Q: What does rev-vdW-DF2 give for the reaction CF2CCHC(CF2)O* → CFCCHC(CF2)O* + F* on Al/Cu-terminated θ-CuAl2(101)?
A: The TS C···F distance (bond cleavage) is 1.62 angstrom, the transition-state imaginary-mode wavenumber with immobile slab atoms, sign dropped is 110 cm^-1, the q_ads(TS), net Bader charge is -2.85 e and the zero-point energy correction to the forward activation energy is -0.06 eV.